PBEsol run on tetragonal NaAuC2 [P4/mmm, tetragonal], +2% biaxial strain in the (001) plane finished: strain energy = 1.969 meV per atom, ⟨σ∥⟩ (tension positive) = 0.958 GPa
PBEsol run on orthorhombic BaSrHfS4 [Cmmm, orthorhombic], +1% biaxial strain in the (001) plane, other dimensions held finished: strain energy = 2.300 meV per atom, ⟨σ∥⟩ (tension positive) = 1.390 GPa
PET-MAD-S 1.6 (machine-learned potential) run on hexagonal Hf2CAs [P6_3/mmc, hexagonal], -1% biaxial strain in the (0001) plane finished: strain energy = 3.001 meV per atom, ⟨σ∥⟩ (tension positive) = -3.105 GPa
LDA run on cubic Ge2SiN4 [Fd-3m, cubic], -0.75% biaxial strain in the (001) plane finished: strain energy = 1.648 meV per atom, ⟨σ∥⟩ (tension positive) = -3.900 GPa
r2SCAN run on cubic gallium(III) antimonide, -0.8% biaxial strain in the (001) plane finished: strain energy = 1.156 meV per atom, ⟨σ∥⟩ (tension positive) = -0.758 GPa
EAM (force field) run on Fe7Co2 [P-3m1], +1% biaxial strain in the (0001) plane finished: strain energy = 2.721 meV per atom, ⟨σ∥⟩ (tension positive) = 3.704 GPa
SevenNet-0 (machine-learned potential) run on Mn2AlB2 MAB phase [Cmmm], +2.4% biaxial strain in the (100) plane finished: strain energy = 5.449 meV per atom, ⟨σ∥⟩ (tension positive) = 3.691 GPa
MACE-MPA-0 (machine-learned potential) run on TaNbCo3Al3 [P4mm], +2% biaxial strain in the (001) plane, other dimensions held finished: strain energy = 12.12 meV per atom, ⟨σ∥⟩ (tension positive) = 6.602 GPa
r2SCAN run on high-pressure uranic oxide, +5.4% shear strain between [100] and [010] finished: strain energy = 11.68 meV per atom
PET-OMat-S (machine-learned potential) run on cubic Mg2GeSe4 [Fd-3m, cubic], +1.5% biaxial strain in the (001) plane finished: strain energy = 2.431 meV per atom, ⟨σ∥⟩ (tension positive) = 0.878 GPa
PBEsol run on tetragonal In2Ga3As4Sb [I-4m2, tetragonal], +2% uniaxial strain along [100], other dimensions held finished: strain energy = 3.136 meV per atom, uniaxial normal stress (compression negative) = 2.021 GPa
PET-OMat-S (machine-learned potential) run on rhombohedral Ba2SrCu3As3 [R32, rhombohedral], +1% uniaxial strain along [11-20], other dimensions held finished: strain energy = 0.879 meV per atom, uniaxial normal stress (compression negative) = 1.109 GPa
PBEsol run on TiIr [P4/mmm], -2.4% uniaxial strain along [001], other dimensions held (remark: doubtful) finished: strain energy = 11.99 meV per atom
r2SCAN run on CsCl-type RhIn [Pm-3m, cubic], -1.5% biaxial strain in the (001) plane (remark: doubtful) finished: strain energy = -4.927 meV per atom
LC-ωPBE run on elemental silicon-III, -3% uniaxial strain along [110] finished: strain energy = 10.84 meV per atom, uniaxial normal stress (compression negative) = -6.678 GPa
PBEsol run on stannite Ag2ZnSiSe4 [I-42m, tetragonal], -1% biaxial strain in the (001) plane finished: strain energy = 0.941 meV per atom, ⟨σ∥⟩ (tension positive) = -0.579 GPa
PET-MAD-S 1.6+D3(BJ) (machine-learned potential) run on hexagonal LuHI2 [P6_3/mmc, hexagonal], +1.6% uniaxial strain along [11-20], other dimensions held finished: strain energy = 1.982 meV per atom, uniaxial normal stress (compression negative) = 1.506 GPa
r2SCAN run on Mn4N [Pm-3m], -1.6% uniaxial strain along [111] (remark: doubtful) finished: strain energy = 1.611 meV per atom, uniaxial normal stress (compression negative) = -2.832 GPa
SevenNet-l3i5 (machine-learned potential) run on YMnFeGe2 [I-4m2], -0.75% biaxial strain in the (001) plane finished: strain energy = 0.893 meV per atom, ⟨σ∥⟩ (tension positive) = -1.149 GPa
Stillinger-Weber (force field) run on rhombohedral Zn4Hg3Se3Te4 [R3m, rhombohedral], -2% biaxial strain in the (0001) plane finished: strain energy = 6.201 meV per atom, ⟨σ∥⟩ (tension positive) = -1.886 GPa
MACE-MPA-0 (machine-learned potential) run on monoclinic NiPd2Sn4 [Cm, monoclinic], -4.5% biaxial strain in the (010) plane, other dimensions held finished: strain energy = 61.44 meV per atom, ⟨σ∥⟩ (tension positive) = -12.52 GPa
MACE-MPA-0 (machine-learned potential) run on tetragonal ThCuPO [P4/nmm, tetragonal], +1% biaxial strain in the (110) plane finished: strain energy = 1.919 meV per atom, ⟨σ∥⟩ (tension positive) = 1.958 GPa
r2SCAN run on orthorhombic ScAgHfS4 [Imma, orthorhombic], -2% uniaxial strain along [010] finished: strain energy = 1.871 meV per atom, uniaxial normal stress (compression negative) = -1.339 GPa
r2SCAN+D3(BJ) run on In3GaTeSe3 [R3m], -2.4% uniaxial strain along [11-20] finished: strain energy = 3.541 meV per atom, uniaxial normal stress (compression negative) = -1.588 GPa
r2SCAN run on MgHg2S3 [Cc], +1.2% uniaxial strain along [010] finished: strain energy = 0.517 meV per atom, uniaxial normal stress (compression negative) = 0.585 GPa
PBEsol run on orthorhombic Sr3SiO [Imma, orthorhombic], -0.5% biaxial strain in the (100) plane finished: strain energy = 0.493 meV per atom, ⟨σ∥⟩ (tension positive) = -0.602 GPa
PBEsol run on orthorhombic SnSi2O6 [C222, orthorhombic], +2.4% biaxial strain in the (001) plane, other dimensions held finished: strain energy = 10.37 meV per atom, ⟨σ∥⟩ (tension positive) = 4.494 GPa
Stillinger-Weber (force field) run on Zn4S2SeTe [Pm], -0.8% biaxial strain in the (001) plane finished: strain energy = 1.385 meV per atom, ⟨σ∥⟩ (tension positive) = -1.224 GPa
PBEsol run on PtZn7 [Fm-3m], +1.5% biaxial strain in the (110) plane (remark: doubtful: the k-mesh, or the interpolation on it, may be too coarse) finished: strain energy = 3.073 meV per atom, ⟨σ∥⟩ (tension positive) = 2.739 GPa
r2SCAN run on monoclinic Ag5SbS4 [C2/m, monoclinic], +1% uniaxial strain along [100] finished: strain energy = 0.411 meV per atom, uniaxial normal stress (compression negative) = 0.667 GPa
PET-OMat-S (machine-learned potential) run on tetragonal LaMn2GeSi [I4mm, tetragonal], +1.5% biaxial strain in the (001) plane finished: strain energy = 3.325 meV per atom, ⟨σ∥⟩ (tension positive) = 1.851 GPa
PET-OMat-S (machine-learned potential) run on rhombohedral Fe4NiGa2 [R-3m, rhombohedral], +1.5% biaxial strain in the (0001) plane finished: strain energy = 5.451 meV per atom, ⟨σ∥⟩ (tension positive) = 4.686 GPa